Computed values

When a N dopant on an O site complexed with F in an interstitial position in α-quartz silicon(IV) oxide (charge -1, spin 1/2, about C1 symmetry, nucleus: O with 2 Si at 1.59 to 1.72 Å, 2.5 Å from the atom with the most spin) is calculated with PBEsol on HSE06 geometries, the Fermi contact hyperfine coupling a_iso of ¹⁷O is -10.2 MHz, the oxygen-17 anisotropic hyperfine constant b, defined by A∥ = a + 2b is -5.40 MHz, the ¹⁷O quadrupolar coupling constant CQ is -4.70 MHz and the local spin population from Voronoi analysis is 0.032 electrons. When a vacancy on the Hf sublattice in monoclinic hafnium(IV) oxide (charge -3, spin 1/2, about C1 symmetry, nucleus: O with 2 Hf at 2.05 to 2.09 Å and 1 O at 2.20 Å, with the most spin) is calculated with PBEsol on HSE06 geometries (remark: this charge is never the stable one), the Fermi contact hyperfine coupling a_iso of ¹⁷O is -26.2 MHz, the oxygen-17 anisotropic hyperfine constant b, defined by A∥ = a + 2b is -99.6 MHz, the ¹⁷O quadrupolar coupling constant CQ is -9.99 MHz and the local spin population from Voronoi analysis is 0.655 electrons. When a vacancy of Al in alpha-Al2O3 (space group R-3c) (charge +1, spin 1, about C1 symmetry, nucleus: O with 4 Al at 1.86 to 2.07 Å, 2.28 Å from the atom with the most spin) is calculated with PBEsol on HSE06 geometries (remark: the state is in doubt), the Fermi contact hyperfine coupling a_iso of ¹⁷O is -12.6 MHz, the oxygen-17 anisotropic hyperfine constant b, defined by A∥ = a + 2b is -13.3 MHz, the ¹⁷O quadrupolar coupling constant CQ is 3.36 MHz and the local spin population from Voronoi analysis is 0.163 electrons.